First-principles data

DD-PBE0 on HSE06 geometries run on monoclinic ZrO2 in P21/c, interstitial F next to interstitial H, charge +1, spin 1/2, about C1 symmetry, nucleus: Zr with 7 O at 2.06 to 2.33 Å and 1 F at 2.25 Å, 2.23 Å from the atom with the most spin finished: ⁹¹Zr quadrupole coupling constant CQ = 27.5 MHz, local spin population from Voronoi analysis = -0.003 electrons
r2SCAN on HSE06 geometries run on HfZrO4 in Pc, Cu on Hf's site, polar orthorhombic phase, Hf and Zr in alternate (001) planes, charge +2, spin 3/2, about C1 symmetry, nucleus: Zr with 7 O at 2.02 to 2.27 Å, 4.8 Å from the atom with the most spin (remark: not checked against measurements; a lower, rearranged state exists) finished: ⁹¹Zr quadrupole coupling constant CQ = -36.7 MHz
DD-PBE0 on HSE06 geometries run on zircon-type ZrSiO4, N_O defect, charge 0, spin 1/2, about Cs symmetry, nucleus: Zr with 7 O at 2.13 to 2.33 Å and 1 N at 2.28 Å, 2.28 Å from the atom with the most spin finished: ⁹¹Zr quadrupole coupling constant CQ = -22.1 MHz, local spin population from Voronoi analysis = -0.012 electrons